First-principles data

Q: What does TASK give for an O vacancy near the interface of SiO₂ on polar 4H-SiC surfaces (0.7 Å into the amorphous SiO2 from interface 2, the C face, (000-1), of 4H-SiC against SiO2) (remark: one site in one model; shallow levels aren't counted)?
A: The thermodynamically stable charge state over the entire 4H-SiC band gap is 0.00 e.